Compound  Symmetry  System  Theory  Remark  Result  measured
Ag  -  (0001) film, about 7 Å thick  WC  doubtful  density of states within about 0.2 eV of the Fermi level 0.308 states/eV per atom  -
PdIn$_{2}$  -  (010) slab, thickness ≈ 7 Å, indexed as {100} in the underlying tetragonal cell, Au substituted for the outermost In  WC  -  work function 4.67 eV  -
Co$_{3}$Pd$_{4}$  C2/m  (100) facet, 15.7 Å thick film  LDA  -  net moment 0.99 μB/atom  -
Te (tellurium)  -  (0001) slab, ~14 Å thick, outermost Te replaced by S  r²SCAN  -  density of states within about 0.2 eV of the Fermi level 0.253 states/eV per atom  -
HfTiO$_{4}$ (hafnium titanate)  P2$_{1}$/m  -  revTPSS  -  calculated band gap 2.96 eV  HfTiO4 (orthorhombic, Pbcn): optical gap 3.42 eV (film, as deposited, indirect allowed transition, XPS Hf:Ti 0.48:0.52, optical absorption)
CdZnTe$_{2}$  P3m1  -  GGA-PBE  -  volume 32.5 Å³/atom  -
MoAs  I41md  (110) surface, 4.7 Å film  PET-OMat-S (machine-learned potential)  -  surface energy 1.20 J/m2  -
RbCuBr$_{3}$  Pbcn  (010) facet, 18.3 Å thick film  r²SCAN  not the ground state  ionization energy 5.35 eV  -
SiC (silicon carbide)  R-3m  (11-20) facet, 4.6 Å thick film  r²SCAN  -  work function 4.42 eV  SiC (phase not stated): work function 3.5 eV (effective Richardson value, thermionic emission)
HfNbCN  R3m  -  PET-OMAD-S (machine-learned potential)  -  energy of formation -1.26 eV/atom  -
diamond cubic Si  Fd-3m  (110) surface, 5.8 Å film, hydrogen-capped  rSCAN  -  electron affinity 3.33 eV  -
W$_{3}$MoSSe$_{7}$  P3m1  neutral selenium monovacancy (VSe) (site 4 of 7), simulation box of 36 atoms  HSE06@PBE  -  calculated widest gap near the Fermi level 0.998 eV; calculated gap between filled and empty levels 0.998 eV  -